DFT results

When an O atom (neighbours Ga at 1.82 Å (which has 4 O), Zn at 1.93 Å (4 O), In at 2.11 Å (5 O)) in amorphous InGaZnO4 (defect-free, quenched sample 4, 1 eV broadening, energy scale calibrated to ZnO's measured peak) is calculated with LAK with a full core hole on r²SCAN geometries (remark: not checked against measurements; a learned potential made the glass), the maximum cross-section σ$_{max}$ of the 1st of 3 O K-edge absorption peaks is 1.05 Mb, the O K-edge XAS peak cross-section (peak 2 of 3) is 0.69 Mb and the absolute height of the 3rd of 3 oxygen K-edge absorption peaks is 0.45 Mb.

When an O atom (neighbours Ga at 1.81 Å (which has 4 O), In at 2.04 Å (5 O), In at 2.17 Å (6 O)) in amorphous InGaZnO_x (In/Ga/Zn molar ratio 1/1/2) (defect-free, quenched sample 4, rearranged to a lower form, 1 eV broadening, energy scale calibrated to ZnO's measured peak) is calculated with LAK with a full core hole on r²SCAN geometries (remark: not checked against measurements; a learned potential made the glass), the maximum cross-section σ$_{max}$ of the 1st of 3 O K-edge absorption peaks is 0.89 Mb, the O K-edge XAS peak cross-section (peak 2 of 3) is 0.76 Mb and the absolute height of the 3rd of 3 oxygen K-edge absorption peaks is 0.76 Mb.

When an O atom (neighbours Zn at 2.00 Å (which has 5 O), Ga at 2.00 Å (5 O), Zn at 2.01 Å (4 O), Zn at 2.04 Å (5 O)) in amorphous InGaZnO_x (In/Ga/Zn molar ratio 1/3/2) (defect-free, quenched sample 4, rearranged to a lower form, 1 eV broadening, energy scale calibrated to ZnO's measured peak) is calculated with LAK with a full core hole on r²SCAN geometries (remark: not checked against measurements; a learned potential made the glass), the maximum cross-section σ$_{max}$ of the 1st of 3 O K-edge absorption peaks is 0.98 Mb, the O K-edge XAS peak cross-section (peak 2 of 3) is 0.75 Mb and the absolute height of the 3rd of 3 oxygen K-edge absorption peaks is 0.93 Mb.

When an O atom (neighbours Ga at 1.90 Å (which has 5 O), In at 2.12 Å (6 O), In at 2.22 Å (6 O), Zn at 2.27 Å (5 O)) in amorphous InGaZnO_x (In/Ga/Zn molar ratio 4/1/1) (defect-free, quenched sample 4, rearranged to a lower form, 1 eV broadening, energy scale calibrated to ZnO's measured peak) is calculated with r²SCAN with a full core hole (remark: not checked against measurements; a learned potential made the glass), the maximum cross-section σ$_{max}$ of the 1st of 2 O K-edge absorption peaks is 1.12 Mb and the O K-edge XAS peak cross-section (peak 2 of 2) is 0.95 Mb.

When the mean spectrum of 32 random O atoms in amorphous In-Ga-Zn oxide (In:Ga:Zn = 1:3:6) (defect-free, 1 eV broadening, energy scale calibrated to ZnO's measured peak) is calculated with r²SCAN with a full core hole (remark: not checked against measurements; a learned potential made the glass), the σ$_{abs}$ at the only O K-edge peak is 1.00 Mb.

When an O atom (neighbours Ga at 1.83 Å (which has 4 O), Zn at 1.86 Å (4 O), In at 2.04 Å (5 O); 3.11 Å from the defect) at an O vacancy (charge 0; the missing O was bonded to 1 In and 3 Zn; nearest metals In at 1.2 Å, Zn at 2.0 Å, Zn at 2.4 Å, Zn at 2.8 Å and Zn at 3.3 Å) in amorphous InGaZnO_x (In/Ga/Zn molar ratio 3/1/1) (1 eV broadening, energy scale calibrated to ZnO's measured peak) is calculated with r²SCAN with a full core hole (remark: not checked against measurements; a learned potential made the glass), the σ$_{abs}$ at the only O K-edge peak is 1.30 Mb.

When an O atom (neighbours Ga at 1.84 Å (which has 4 O), Ga at 1.84 Å (4 O), Ga at 2.00 Å (5 O)) in amorphous Ga$_{2}$O$_{3}$ (a-Ga$_{2}$O$_{3}$) (defect-free, quenched sample 4, 1 eV broadening, energy scale calibrated to ZnO's measured peak) is calculated with r²SCAN with a full core hole (remark: not checked against measurements; a learned potential made the glass), the maximum cross-section σ$_{max}$ of the 1st of 2 O K-edge absorption peaks is 1.04 Mb and the O K-edge XAS peak cross-section (peak 2 of 2) is 0.89 Mb.

We ran r²SCAN with a full core hole on an O atom (neighbours Zn at 1.91 Å (which has 4 O), Zn at 1.98 Å (4 O), In at 2.10 Å (4 O); 1.74 Å from the defect) at an O vacancy (charge +2; the missing O was bonded to 2 In and 2 Zn; nearest metals In at 2.2 Å, Zn at 2.2 Å, Zn at 2.2 Å, In at 2.3 Å and Zn at 3.6 Å) in amorphous InGaZnO_x (In/Ga/Zn molar ratio 5/1/6) (1 eV broadening, energy scale calibrated to ZnO's measured peak) (remark: not checked against measurements; a learned potential made the glass; includes a lasting rearrangement of the glass) and found that its maximum cross-section σ$_{max}$ of the 1st of 4 O K-edge absorption peaks is 0.97 Mb, its O K-edge XAS peak cross-section (peak 2 of 4) is 0.52 Mb, its absolute height of the 3rd of 4 oxygen K-edge absorption peaks is 0.48 Mb and its σ$_{abs}$ at the 4th of 4 O K-edge maxima is 0.49 Mb.